Calculated properties

Calculations on the wurtzite zinc telluride (11$\bar{2}$0) surface (P6$_{3}$mc) (t$_{film}$ = 4.3 Å) with DFT-PBEsol yield an electron affinity of 2.87 eV. In the lab, ZnTe (cubic, F-43m) shows an electron affinity of 3.5 eV.
With PBE+rVV10L, we obtain for an isolated sheet of In$_{2}$PBr (Pmn2$_{1}$) (2 monolayers) an electron affinity of 5.29 eV.
Calculations on a (111) slab of cesium tin(IV) iodide (Cs$_{2}$SnI$_{6}$) (Fm$\bar{3}$m) (t$_{film}$ = 20.0 Å) with DFT-r2SCAN yield an electron affinity of 5.28 eV.
With DFT (LDA), we obtain for the rock salt lead selenide (001) surface (Fm$\bar{3}$m) (t$_{film}$ = 18.3 Å) an electron affinity of 4.05 eV. When PbSe (Fm-3m) is measured, the electron affinity is 4.2 eV.
Calculations on a (110) slab of calcium oxide (CaO) (t$_{film}$ = 13.3 Å) with DFT-r2SCAN yield an electron affinity of 1.05 eV. As measured, CaO (Fm-3m) has an electron affinity of 1 eV.
With DFT-PBE, we obtain for the ordered Ga$_{0.8}$Al$_{0.2}$Sb (100) surface (Imm2) (t$_{film}$ = 6.6 Å) an electron affinity of 4.52 eV.
With DFT-PBE, we obtain for the Li$_{2}$AgAlN$_{2}$ (100) surface (Pmn2$_{1}$) (t$_{film}$ = 9.7 Å) (remark: doubtful: the cells may differ in a second way, such as a distortion that only some of them made, so their differences needn't come from the stated change) an electron affinity of 1.88 eV.
With DFT (LDA), we obtain for the (001) surface of CaI2 (Pnnm) (13.7 Å film) an electron affinity of 2.80 eV.